| Compound | Space group | Functional | Energy of formation [eV/atom] |
|---|---|---|---|
| KP3I4 | #2 | r²SCAN | -0.43 |
| MgBO2F | #14 | r²SCAN | -3.05 |
| NiSi2S5 | #62 | r²SCAN+rVV10 | -0.65 |
| Ir2Sc6B | #131 | r²SCAN | -0.67 |
| CrAlO4F | #12 | r²SCAN+rVV10 | -2.49 |
| Mn8Ca5Sr3O24 | #6 | r²SCAN | -2.60 |
| TiMnCu2O6 | #10 | r²SCAN+U | -1.85 |
| Hf4Mn3Zn6 | R-3m | r²SCAN | -0.21 |